[r2SCAN+rVV10] AgPd2F5 (C2/m): energy of formation = -1.30 eV/atom
[r2SCAN+U] V8TmGd7F48 (Fm-3m): energy of formation = -3.75 eV/atom
[r2SCAN] BaCdO2 (P3121): calculated least direct gap = 2.10 eV
[r2SCAN+U] WV7Sr16O32 (P-1) (remark: the magnetic order is undecided): net moment = 0.16 μB/atom
[r2SCAN+rVV10] Ge7WTe16 (I-4): net moment = 0.00 μB/atom
[r2SCAN+rVV10] ScAsS (Pnma): shear modulus = 64 GPa, Young's modulus = 158 GPa
[r2SCAN] ZnCu2Sc (P63/mmc): shear modulus = 41 GPa, Young's modulus = 109 GPa
[r2SCAN+rVV10] kusachiite (copper bismuthate): density = 8.78 g/cm³, energy above competing phases = -25 meV/atom, cohesive energy = 4.16 eV/atom; vs observed: density 8.56 g/cm³